| Formula | Symmetry | System | Functional | Remark | Square-wire resistivity at 295 K (5 nm wide) [μΩ cm] | Square-wire resistivity at 295 K (10 nm wide) [μΩ cm] | Square-wire resistivity at 295 K (20 nm wide) [μΩ cm] |
|---|---|---|---|---|---|---|---|
| Al2NiSc | Cmcm | J ∥ [10-1] on (101), single crystal, Fuchs-Sondheimer-type diffuse surfaces with p = 0 | r2SCAN + a Boltzmann size-effect model | not checked against measurements; its bulk resistivity comes from a calculation that missed its lab check | 60.3 | 40.6 | 30.5 |
| NbAu2 | P6/mmm | J ∥ [0001] on (11-20), single crystal, Fuchs-Sondheimer-type diffuse surfaces with p = 0 | PBEsol + a Boltzmann size-effect model | not checked against measurements; its bulk resistivity comes from a calculation that missed its lab check; the phonons aren't converged; the lattice has imaginary phonons at 295 K in one or more functionals | 14.3 | 12.4 | 11.2 |